{"formula": "dititanium nitride", "sg": "P4_2/mnm", "case": "Mo impurity, rich limits set by the pure elements or spontaneous vacancies, ignoring other compounds", "xc": "optB86b-vdW on r2SCAN geometries", "remark": "the same calculation in r2SCAN missed its lab check", "equilibrium Ea for Ti-vacancy-assisted diffusion from the ground-state site, Ti-rich [eV]": 6.82, "equilibrium activation energy for diffusion by the Ti vacancy mechanism, relative to its most stable site (N-rich limit) [eV]": 4.65}
{"formula": "titanium diboride", "sg": "P6/mmm", "case": "Si impurity, rich limits set by the pure elements or spontaneous vacancies, ignoring other compounds", "xc": "PBEsol on r2SCAN geometries", "remark": "the same calculation in r2SCAN missed its lab check; may not be converged with the cell's size; this route is in doubt", "equilibrium Ea for Ti-vacancy-assisted diffusion from the ground-state site, Ti-rich [eV]": 14.58, "equilibrium activation energy for diffusion by the Ti vacancy mechanism, relative to its most stable site (B-rich limit) [eV]": 6.64}
{"formula": "titanium disilicide", "sg": "Fddd", "case": "W impurity, rich limits set by the pure elements or spontaneous vacancies, ignoring other compounds", "xc": "r²SCAN", "remark": "this method missed its lab check", "equilibrium Ea for Ti-vacancy-assisted diffusion from the ground-state site, Ti-rich [eV]": 9.62, "equilibrium activation energy for diffusion by the Ti vacancy mechanism, relative to its most stable site (Si-rich limit) [eV]": 8.03}
{"formula": "titanium monocarbide", "sg": "Fm-3m", "case": "Co impurity, rich limits set by the pure elements or spontaneous vacancies, ignoring other compounds", "xc": "PBEsol on r2SCAN geometries", "remark": "the same calculation in r2SCAN missed its lab check; this route is in doubt", "equilibrium Ea for Ti-vacancy-assisted diffusion from the ground-state site, Ti-rich [eV]": 9.50, "equilibrium activation energy for diffusion by the C vacancy mechanism, relative to its most stable site (Ti-rich limit) [eV]": 2.26, "equilibrium activation energy for diffusion by the Ti vacancy mechanism, relative to its most stable site (C-rich limit) [eV]": 8.83, "equilibrium Ea for C-vacancy-assisted diffusion from the ground-state site, C-rich [eV]": 4.27}
{"formula": "titanium mononitride", "sg": "Fm-3m", "case": "Li impurity, rich limits set by the pure elements or spontaneous vacancies, ignoring other compounds", "xc": "r²SCAN", "remark": "this method missed its lab check", "equilibrium Ea for Ti-vacancy-assisted diffusion from the ground-state site, Ti-rich [eV]": 5.59, "equilibrium activation energy for diffusion by the Ti vacancy mechanism, relative to its most stable site (N-rich limit) [eV]": 3.38}